{"formula": "ZnSO4", "sg": "I-4", "case": "(100) surface, 5.0 Å film", "xc": "DFT-PBE", "average nearest-neighbor distance ⟨d_NN⟩ [Å]": 1.557, "separation of the film's two opposite outermost atomic planes [Å]": 4.311, "closest atom–atom distance [Å]": 1.438}